Calculations on an ordered monolayer of the carboxylic acid C5H10O2 (R-COOH → RCOO* + ½ H2, R = butyl) on unmodified copper (100) (molecular coverage 5.26 nm⁻², 2 per periodic cell) with rev-vdW-DF2 (remark: this kind of calculation missed its lab check; such tilts were far too large) yield a mean θ_tilt (tail axis to surface normal) of 40 degrees.